First-principles data

Q: What does CAM-B3LYP give for Li2ZnGe (No. 216) (single point on the r2SCAN geometry)?
A: The calculated bandgap is 2.6 eV.

Q: What does PBEsol with ACBN0's U's give for NaCl-type rubidium bromide (r2SCAN+rVV10 optimized structure)?
A: The calculated bandgap is 6.6 eV.
When it is measured, the band gap is 7.7 eV (single crystal).